Computed values

Formula & Space group & Functional & Remark & E$_{form}$ [eV atom⁻¹] \\
\hline
Mg4IrPtAl2 & P-6m2 & SCAN+rVV10 & - & -0.76 \\
As2S2Se & R-3m & r²SCAN & doubtful: it includes the strain energy of another functional's geometry & -0.03 \\